Computed values

trigonal ZrSnPt3Se10 (P3m1), P = 1.5 GPa by GFN1-xTB (tight binding) (remark: doubtful: it relaxed to a cell whose proportions differ from the given one's by over 8%) → electronic density of states near the Fermi level (within about 0.4 eV) 0.529 states/eV per atom
trigonal Sn5C (P3m1) by PBEsol → lowest optical phonon frequency at Γ (imaginary shown as negative) 27.99 cm^-1
orthorhombic cobalt phosphosulphide (CoPS) (Pmn21), under uniaxial strain of -2% in the [100] direction by PBEsol+DMFT → largest long-lived d-shell local moment in the paramagnetic state 0.000 μB, largest equal-time local magnetic moment of any d shell 1.302 μB
TiGeO4 (I-4m2), -1% biaxial strain in the (001) plane by HSE06+BSE → exciton binding energy (lowest direct state) 0.439 eV, E_opt (first bright exciton) 3.894 eV, n at 589 nm including e–h interaction 2.320